Simulation summary

DFT-PBE gives the Hf_Sc defect in ScAg2 (No. 139) (doped with 20% hafnium) a cell parameter a of 3.565 Å, a cell parameter along the c axis of 8.957 Å, a mean dopant–neighbour distance over the 10 closest atoms of 2.929 Å and a relative change in volume per atom of -0.257 %. DFT (r2SCAN) predicts that the Sn_Sb defect (4-fold site) in ordered In0.75Ga0.25As0.5Sb0.5 (No. 6) (doped with 12.5% tin) has an electronic density of states near the Fermi level (within about 0.4 eV) of 0.356 states/eV per atom. DFT (LDA) gives FeB-type TiSi (Pnma) (remark: doubtful: it includes the strain energy of another functional's geometry) a formation enthalpy of -0.84 eV/atom. In experiments on it, the formation enthalpy is -39.2 kcal/mol, or -0.85 eV/atom (orthorhombic). hybrid DFT (HSE06) predicts that the (11-20) surface of ZnHgSSe (P3m1) (6.2 Å film) has a valence band maximum below the vacuum level of 6.51 eV.